DFT results

[r2SCAN+SOC] monoclinic Ta2Ti6Si5Ge3 in Pm, substitutional Nb on the Ta site (Nb(Ta)) (next to 3 Ge, 5 Si, 2 Ta and 2 Ti), 1 of 4 replaced: electronic density of states near the Fermi level (within about 0.4 eV) = 0.545 states/eV per atom
[DFT (r2SCAN)] orthorhombic Ru2NiAg in Cmmm, substitutional Cu on the Ag site (Cu(Ag)), 1 of 9 replaced: electronic density of states near the Fermi level (within about 0.4 eV) = 1.326 states/eV per atom
[hybrid DFT (HSE06)] Ti2Pd2Ni2InAl in P-4m2, Fe substituting for Pd, 1 in 8: electronic density of states near the Fermi level (within about 0.4 eV) = 0.513 states/eV per atom
[DFT-PBEsol] rhombohedral HfTaC2 in R-3m, substitutional vanadium on the Ta site, 1 of 7 replaced: electronic density of states near the Fermi level (within about 0.4 eV) = 0.300 states/eV per atom
[DFT-PBEsol] tetragonal Pd2NiAu in P4/mmm, substitutional Hg on the Au site (Hg(Au)), 1 of 8 replaced: electronic density of states near the Fermi level (within about 0.4 eV) = 1.115 states/eV per atom, net μ_spin per cell = 10.16 μ_B, largest local magnetic moment (spin contribution) = 0.849 μ_B
[MS1] trigonal Pt5Se6Te4 in P3m1: electronic density of states near the Fermi level (within about 0.4 eV) = 0.311 states/eV per atom
[DFT-PBEsol] Ti2Ag in I4/mmm, Ir substituting for Ti, 1 in 18: electronic density of states near the Fermi level (within about 0.4 eV) = 0.874 states/eV per atom
[hybrid DFT (HSE06)] monoclinic GaB2As2Sb in Cm, neutral F at an interstitial site (F(i)), 30-atom simulation cell: electronic density of states near the Fermi level (within about 0.4 eV) = 0.066 states/eV per atom
[r2SCAN+rVV10] Ca2CoC2N2 in Ibam, Ga substituting for Co, 1 in 4: electronic density of states near the Fermi level (within about 0.4 eV) = 0.220 states/eV per atom
[DFT (r2SCAN)] CaRuFeSi2 in I-4m2, Mo substituting for Fe, 1 in 5: electronic density of states near the Fermi level (within about 0.4 eV) = 0.706 states/eV per atom
[r2SCAN+SOC] rhombohedral Sr2IrZn in R3m, neutral antisite Ir on the Zn sublattice (Ir(Zn)), 28-atom simulation cell: electronic density of states near the Fermi level (within about 0.4 eV) = 0.607 states/eV per atom
[r2SCAN+SOC] tetragonal VPd8 in I4/mmm, substitutional Zn on the Pd site (Zn(Pd)) (next to 10 Pd and 2 V), 1 of 24 replaced: electronic density of states near the Fermi level (within about 0.4 eV) = 0.881 states/eV per atom